Q: What does DFT (PBEsol) give for MgAg2GeSe4 (space group I-4)?
A: The volume is 25.2 Å3/atom.

Q: What does hybrid DFT (HSE06) give for AgAl (space group Cmme, #67)?
A: The calculated VBM–CBM gap is 0.00 eV.

Task: estimate the DFT (LDA) result for La2Si (space group Cmcm, #63).
Answer: calculated VBM–CBM gap 0.00 eV

Task: estimate the DFT (r2SCAN) result for Zr3NbGa2N2 (space group P3m1).
Answer: volume 15.6 Å3/atom

Task: estimate the DFT (r2SCAN) result for sanmartinite (ZnWO4) (-1.2% strain applied along the [001] axis).
Answer: E_strained − E_unstrained 1.054 meV/atom and uniaxial stress (+ tensile, − compressive) -2.562 GPa

Task: estimate the hybrid DFT (HSE06) result for LiSr2AgO4 (space group P4/mmm, #123) (-1.5% strain applied along the [001] axis).
Answer: avg. transverse strain ε_T 0.163 %

Task: estimate the WC result for Au2InGaTe4 (space group I-42m, #121).
Answer: volume 31.1 Å3/atom

Q: What does GAM give for Rb4AuBr3 (space group Cmmm, #65) (remark: without LO-TO splitting)?
A: The top zone-centre optical mode is 89 cm^-1.

Task: estimate the HSE12 result for Nb4C3 (space group R3m, #160).
Answer: electronic density of states near the Fermi level (within about 0.2 eV) 0.181 states/eV per atom

Task: estimate the optB88-vdW result for CdAlSbSe (space group R3m, #160) (biaxially strained by -3% in the (0001) plane).
Answer: E_strained − E_unstrained 16.39 meV/atom and ⟨σ_∥⟩ (tension positive) -3.035 GPa

Q: What does PET-OMat-S (machine-learned potential) give for Ta4Nb3 (space group P6/mmm, #191)?
A: The volume is 18.7 Å3/atom.

Task: estimate the DFT (r2SCAN) result for YAgSe2 (space group C2, #5).
Answer: density 5.886 g/cm³, avg. NN distance r_NN 2.745 Å, lattice parameter along the a axis 7.092 Å, unit-cell parameter b 4.223 Å, length of lattice vector c 6.773 Å and β (conventional cell) 99.28 °
Measurements on YAgSe2 (orthorhombic, AgErSe2 type, P212121) find a density of 5.79 g/cm³ (X-ray density).

Q: What does DFT (r2SCAN) give for PbSiO4 (space group P-42_1m, #113) (fixed SnSiO4 cell)?
A: The calculated VBM–CBM gap is 1.44 eV.

Task: estimate the hybrid DFT (HSE06) result for KBrF2 (space group P6_3/mmc, #194).
Answer: C44 -0.24 GPa

Task: estimate the hybrid DFT (HSE06) result for Cd5Sn3Se8 (space group R-3m) (-1.5% biaxial strain in the (0001) plane).
Answer: volume 24.2 Å3/atom

Task: estimate the HSE06+D3(BJ) result for AlPSe3 (space group C2/m, #12).
Answer: volume 24.0 Å3/atom